shorted capacitor of polar (Pca21) Hf0.5Zr0.5O2 (001) on Ti-ended TiN(111) and under Al(111), 8 cation planes thick, ordered alloy, rock-salt TiN and fcc Al strained to fit the film, abrupt single-domain model, polarization counted from cubic fluorite, polarized away from the top interface, planes counted from the interface that the polarization points away from
functional: r²SCAN+rVV10
remark: not checked against measurements; the top electrode is strained by up to 6.9%; an electrode reconstructed; the film became distorted at an interface
mean net Bader charge on the cations of cation layer 7: 2.54 e
mean net Bader charge on the cations of cation layer 8: 1.97 e